{"compound": "Cu₂HgPbTe₄", "space_group": "I4̄2m", "method": "PET-MAD-S 1.6 (machine-learned potential)", "lowest optical phonon at the zone centre (negative if imaginary) [cm⁻¹]": 36.61}